Calculated properties

Compound & System & Theory & Remark & N↑ − N↓ summed over all C atoms [electrons] & N↑ − N↓ summed over all Mn atoms [electrons] & N↑ − N↓ summed over all Si atoms [electrons] \\
\hline
4H-SiC & substitutional Mn impurity at the Si site, 4H polytype, charge 0, spin 3/2, on the hexagonal site of Si, about C3v symmetry & HSE06 & may be spin-contaminated & -0.55 & 3.38 & 0.17 \\